First-principles data

Compound	Symmetry	Theory	Net moment [μB per atom]
MnMoSCl3	Pm, #6	r2SCAN+U	0.00